Simulation summary

When H2 adsorbed on a full inhibitor layer of butyl(dimethylamino)dimethylsilane (bound by SiMe2(nBu)(NMe2) + H* → SiC6H15* + C2H7N; 0.7 per nm²) on methylated amorphous SiO2 as a model for SiOCH, with 2.8 Si–CH3 nm⁻² and 1.4 OH nm⁻² (at a gas pressure of 10 Pa, in a 1.45 nm² simulation cell) is calculated with transition-state theory on r²SCAN+rVV10 (remark: this method missed its lab check on layers' densities and losses; one patch of a glass that a learned potential made; the slab may have a lower form), the log10 θeq of the intact molecule at 250 °C, neglecting reactions is -6.0.